[r2SCAN with half a core hole] a-InGaZnO4 obtained at a quenching rate of 3 K ps⁻¹, O atom (neighbours Ga at 1.90 Å (which has 4 O), Zn at 1.99 Å (4 O), Zn at 2.19 Å (5 O), In at 2.25 Å (6 O)), defect-free, melt-quenched sample 2, broadened by 1 eV, energy scale aligned to the experimental peak of ZnO (remark: not checked against measurements; a learned potential made the glass): cross section at the 1st of 3 maxima in the O K-edge NEXAFS spectrum = 0.97 Mb, O K-edge XAS intensity at the top of peak 2 of 3 (as a cross section) = 1.19 Mb, maximum cross-section of the 3rd of 3 peaks in the O K-edge absorption spectrum = 1.21 Mb
[LAK with a full core hole on r2SCAN geometries] amorphous InGaZnO_x (In/Ga/Zn molar ratio 3/1/2), O atom (neighbours Ga at 1.90 Å (which has 5 O), In at 2.04 Å (5 O), In at 2.20 Å (6 O)), defect-free, melt-quenched sample 2, broadened by 1 eV, energy scale aligned to the experimental peak of ZnO (remark: not checked against measurements; a learned potential made the glass): cross section at the 1st of 3 maxima in the O K-edge NEXAFS spectrum = 0.79 Mb, O K-edge XAS intensity at the top of peak 2 of 3 (as a cross section) = 1.05 Mb, maximum cross-section of the 3rd of 3 peaks in the O K-edge absorption spectrum = 0.45 Mb
[r2SCAN with half a core hole] amorphous In-Ga-Zn oxide (In:Ga:Zn = 2:1:1), O atom (neighbours In at 2.03 Å (which has 6 O), In at 2.06 Å (5 O), In at 2.16 Å (6 O)), defect-free, quenched sample 4, 1 eV broadening, energy scale calibrated to ZnO's measured peak (remark: not checked against measurements; a learned potential made the glass): cross section at the 1st of 3 maxima in the O K-edge NEXAFS spectrum = 0.82 Mb, O K-edge XAS intensity at the top of peak 2 of 3 (as a cross section) = 0.79 Mb, maximum cross-section of the 3rd of 3 peaks in the O K-edge absorption spectrum = 0.88 Mb
[r2SCAN with a full core hole] amorphous InGaZnO_x (In/Ga/Zn molar ratio 5/1/6), O atom (neighbours Zn at 1.90 Å (which has 4 O), Zn at 1.91 Å (4 O), Zn at 1.98 Å (4 O)), defect-free, melt-quenched sample 3, broadened by 1 eV, energy scale aligned to the experimental peak of ZnO (remark: not checked against measurements; a learned potential made the glass): cross section at the 1st of 2 maxima in the O K-edge NEXAFS spectrum = 1.06 Mb, O K-edge XAS intensity at the top of peak 2 of 2 (as a cross section) = 0.50 Mb
[r2SCAN with a full core hole] amorphous In2O3, mean spectrum of 8 random O atoms, defect-free, quenched sample 4, 1 eV broadening, energy scale calibrated to ZnO's measured peak (remark: not checked against measurements; a learned potential made the glass): cross section at the 1st of 2 maxima in the O K-edge NEXAFS spectrum = 1.07 Mb, O K-edge XAS intensity at the top of peak 2 of 2 (as a cross section) = 0.81 Mb
[r2SCAN with half a core hole] amorphous InZnO_x (In/Zn = 1/3), O atom (neighbours Zn at 1.90 Å (which has 4 O), Zn at 1.98 Å (4 O), In at 2.13 Å (5 O), In at 2.57 Å (6 O)), defect-free, melt-quenched sample 3, broadened by 1 eV, energy scale aligned to the experimental peak of ZnO (remark: not checked against measurements; a learned potential made the glass): cross section at the 1st of 2 maxima in the O K-edge NEXAFS spectrum = 1.13 Mb, O K-edge XAS intensity at the top of peak 2 of 2 (as a cross section) = 0.59 Mb
[r2SCAN with a full core hole] amorphous InGaZnO_x (In/Ga/Zn molar ratio 1/1/2), O atom (neighbours Zn at 1.97 Å (which has 4 O), Zn at 2.01 Å (3 O), Zn at 2.03 Å (4 O), In at 2.17 Å (6 O); 3.1 Å from the defect) at an O vacancy (charge 0; the missing O was bonded to 1 Ga and 2 Zn; nearest metals Ga at 1.5 Å, Zn at 1.6 Å, Zn at 2.0 Å, Zn at 3.5 Å and Zn at 3.6 Å), broadening width 1 eV, energies corrected to reproduce the experimental peak in ZnO (remark: not checked against measurements; a learned potential made the glass): cross section at the 1st of 4 maxima in the O K-edge NEXAFS spectrum = 1.06 Mb, O K-edge XAS intensity at the top of peak 2 of 4 (as a cross section) = 0.73 Mb, maximum cross-section of the 3rd of 4 peaks in the O K-edge absorption spectrum = 0.56 Mb, cross section at the 4th of 4 maxima in the O K-edge XANES = 0.36 Mb
[LAK with a full core hole on r2SCAN geometries] amorphous In-Ga oxide (In:Ga = 1:1), O atom (neighbours Ga at 1.88 Å (which has 5 O), In at 2.14 Å (6 O), In at 2.35 Å (6 O), In at 2.50 Å (6 O)), defect-free, quenched sample 2, rearranged to a lower form, 1 eV broadening, energy scale calibrated to ZnO's measured peak (remark: not checked against measurements; a learned potential made the glass): cross section at the 1st of 3 maxima in the O K-edge NEXAFS spectrum = 1.29 Mb, O K-edge XAS intensity at the top of peak 2 of 3 (as a cross section) = 0.84 Mb, maximum cross-section of the 3rd of 3 peaks in the O K-edge absorption spectrum = 0.38 Mb